ZrTi3V2C6 (C2/m) / DFT-PBEsol / calculated band gap 0.00 eV
tetragonal Zn2Mg2SSeTe2 (P-4, no. 81) / MN15 / calculated band gap 3.71 eV
tetragonal MgRb2Cl2Br2 (100) (I4/mmm, no. 139), film thickness 12.5 Å / vdW-DF-cx / calculated band gap 3.86 eV
orthorhombic Ga4CoIrSc2 (Amm2, no. 38) / HISS / calculated band gap 0.00 eV
monoclinic SnGe4C (010) (Cm, no. 8), film thickness 7.6 Å / DFT-r2SCAN / calculated band gap 0.27 eV
tetragonal Ag4Au (110) (I4/mmm, no. 139), film thickness 4.1 Å / DFT-r2SCAN / calculated band gap 0.00 eV
monoclinic Pt2BaSb2 (110) (C2/m, no. 12), film thickness 19.1 Å / vdW-DF2 / calculated band gap 0.00 eV; vs measured: bulk Pt2BaSb2 (monoclinic variant of CaBe2Ge2 type, C2/m): band gap 0 eV (a metal, no gap)
tetragonal PdCoTi2 (P4/mmm, no. 123) / r²SCAN+rVV10 / calculated band gap 0.00 eV
MnCr2O8 (P-3), sheet, 1 layer / rVV10 / calculated band gap 1.20 eV
rhombohedral Mn2LiNaCl6 (R3, no. 146) / r²SCANh / calculated band gap 4.71 eV
Li2Mg2BiAs (P-4m2) / DD-r²SCANH / calculated band gap 1.35 eV
monoclinic Pt2MgSi2 (100) (C2/m, no. 12), film thickness 9.9 Å / DFT-HSE06 / calculated band gap 0.00 eV
tetragonal Ni4HfMg3 (P4/mmm, no. 123) / DFT-PBEsol / calculated band gap 0.00 eV
monoclinic AlIrSrBa (Cm, no. 8) / DFT-HSE06 / calculated band gap 0.00 eV
tetragonal NiCaCN (100) (P4/nmm, no. 129), film thickness 6.8 Å / TM / calculated band gap 0.00 eV
orthorhombic ordered AlP0.5As0.5 (Pca2_1, no. 29) / DFT-r2SCAN / calculated band gap 1.11 eV